Calculated properties

Compound	Case	Theory	Remark	Axial ¹⁹⁵Pt hyperfine coupling b (A∥ = a + 2b) [MHz]
silicon-I	S–Pt defect pair (SSi–PtSi), charge -1, spin 1/2, about Cs symmetry, nucleus: Pt with 4 Si at 2.35 to 2.79 Å and 1 S at 2.40 Å, part of the defect and with the most spin	r²SCAN on HSE06 geometries	transition-metal guests' couplings missed their lab check; this charge is never the stable one; the orbital term is left out, and may be large; in a test radical the isotropic part was over 25% off the all-electron value	249